Calculated properties

Within r2SCAN on HSE06 geometries, the Cr_Zr defect in monoclinic zirconia (charge +1, spin 1/2, about C1 symmetry, nucleus: Zr with 7 O at 2.03 to 2.30 Å, 3.13 Å from the atom with the most spin) (remark: hardly checked against measurements for such a metal; the isotropic part lacks core polarization; in a test radical the isotropic part was over 25% off the all-electron value) is found to have a ⁹¹Zr dipolar hyperfine term T (A∥ = a_iso + 2T) of -1.95 MHz.